At the PBE0-D3(BJ) on r2SCAN+rVV10 geometries level, the reaction Si-CH3 + H2S → Si-SH + CH4 of one molecule with one Si-CH3 bond in hydrogenated amorphous silicon carbonitride (a-SiCN:H, 39 at.% H, Si<sub>36</sub>N<sub>22</sub>C<sub>28</sub>H<sub>54</sub> cell) (for a single Si–C bond of 1.87 Å chosen as representative, the attacked Si having 1 H and 3 C nearest neighbours and the leaving C having 3 H and 1 Si, at 105°, 113° and 114° to the bond) (remark: the glass is a bond-switching model; the highest of 2 saddles) shows a theoretical E<sub>g</sub>(Γ) at the transition state of 3.37 eV. According to PBE0-D3(BJ) on r2SCAN+rVV10 geometries, the reaction Si-O + H2 → Si-H + H-O of one molecule with one Si-O bond in phosphosilicate glass with one P to eight Si (modelled as Si32P4O74) (at one 1.63 Å bond picked as typical, with the attacked Si bonded to 4 O, and the leaving O to 2 Si at an angle of 130° to the bond) (remark: the glass is a bond-switching model) has a theoretical E<sub>g</sub>(Γ) before the molecule arrives of 7.93 eV, a theoretical zone-centre energy gap of the cell before the neighbouring molecule reacts of 7.99 eV, a theoretical E<sub>g</sub>(Γ) at the transition state of 7.92 eV and a theoretical band gap E<sub>g</sub> of the simulation cell (Γ point, product) of 7.76 eV.